InGaZnO₄ (amorphous), Zn atom (bonded to 3 O and 1 H; to 4 O without the defect; 1.68 Å from the defect) at interstitial H (charge -1; as H on metal; nearest metals Zn at 1.7 Å, Zn at 1.7 Å, In at 2.6 Å, Ga at 3.3 Å and Zn at 3.3 Å)
functional: LAK on r2SCAN geometries
remark: such values missed their lab check; a learned potential made the glass; usually not the lowest form at this charge
C_Q(⁶⁷Zn): -10.8 MHz